First-principles data

We ran r²SCAN+rVV10 on Ta4Cr [No. 87] and found that its density of states N(E) averaged over approximately EF ± 0.2 eV is 1.020 states/eV per atom.